{"compound": "U2GeN2", "space_group": "I4/mmm, No. 139", "method": "r2SCAN meta-GGA", "enthalpy of formation [eV atom⁻¹]": -1.28}
{"compound": "scheelite-type BiLiF4", "method": "DFT (PBE)", "calculated direct band gap [eV]": 5.07}